Calculated properties

Within r²SCAN+D3(BJ), a two-dimensional (2D) nanosheet of CuC3NH4I in P-1, no. 2 (1 layer) is found to have an E_vac − E_CBM of 3.49 eV.
Within MS1, lithium hydroselenide (LiHSe) in Ama2, no. 40 is found to have a calculated electronic band gap of 3.36 eV.
The (010) face of Rh-Cu compound Rh5Cu in C2/m, no. 12 (3.8 Å film) was studied in DFT (PBEsol), where its specific surface energy equals 2.63 J/m2.
Within HSE06 hybrid DFT, B incorporated on the N sublattice (site 2 of 2) in Ti4AuN3 (titanium gold nitride) in P63/mmc, no. 194 (5.56% B) is found to have a density of electronic states g(E) within roughly 0.4 eV on either side of the Fermi level of 0.305 states/eV per atom.
A neutral N interstitial in TiNbMo2Al12 in I4/mmm (32-atom cell, from the pure elements) was studied in rev-vdW-DF2 (remark: doubtful: it includes the strain energy of another functional's geometry), where its defect formation energy equals -0.10 eV.
Vanadium incorporated on the Hf sublattice in Hf2CSn in R-3m, no. 166 (1 in 14) was studied in MS1, where its density of electronic states g(E) within roughly 0.4 eV on either side of the Fermi level equals 0.489 states/eV per atom.
ZrMoWO8 (zirconium molybdenum tungsten oxide) in Cm, no. 8 was studied in OFR2 (remark: doubtful: it relaxed to a cell whose proportions differ from the given one's by over 8%), where its effective mass of electrons equals 1.11 m_e.
Within DFT (PBEsol), the (100) face of W-Mo compound WMo10 in C2/m, no. 12 (4.8 Å film) is found to have a specific surface energy of 3.32 J/m2.
Within r2SCAN meta-GGA, the (100) face of AuAsTe in C2/m, no. 12 (5.7 Å film) is found to have a specific surface energy of 0.23 J/m2.
Within PET-OMat-S (machine-learned potential), Cl incorporated on the S sublattice (site 4 of 4) in W2SnS4Se2 in P1, no. 1 (1 in 16) (remark: doubtful: it includes the strain energy of another functional's geometry) is found to have a substitution energy E_sub of -0.69 eV.
Pb incorporated on the Si sublattice (4-fold site) in Ca2Ni4AlSi3 (calcium nickel aluminum silicide) in C222, no. 21 (1 in 9) was studied in r2SCAN meta-GGA, where its substitution energy E_sub equals 1.43 eV.
the V-Ru-Fe compound V3Ru2Fe2 in R-3m, no. 166 was studied in r²SCAN-L, where its net spin moment equals 0.55 μB per atom.